Simulation summary

Within rev-vdW-DF2, solid Cr(C5H4Me)2 (molecular crystal, space group P21/c, 4 formula units per primitive cell) (remark: this method missed its lab check on differences between like compounds; this functional's sublimation energies depend on the pseudopotentials) is found to have a molar sublimation enthalpy Δ_subH_m(298 K) of 88.6 kJ mol⁻¹. Within PBE0-D4//rev-vdW-DF2, solid Pd(C8H11O2)2 (C8H11O2 has SMILES CC(=O)C1=C([O-])CCCC1) (molecular crystal, space group Pbca, 4 formula units per primitive cell) (remark: the same calculation in rev-vdW-DF2 missed its lab check on differences between like compounds) is found to have a molar sublimation enthalpy Δ_subH_m(298 K) of 146.6 kJ mol⁻¹. Within rev-vdW-DF2, solid C16H41N3Si3 (SMILES CC(C)N=C(N(C(C)C)[Si](C)(C)C)N([Si](C)(C)C)[Si](C)(C)C) (molecular crystal, sp. gr. P-1, Z(primitive) = 2) (remark: this method missed its lab check on differences between like compounds; this functional's sublimation energies depend on the pseudopotentials) is found to have a molar sublimation enthalpy Δ_subH_m(298 K) of 113.7 kJ mol⁻¹.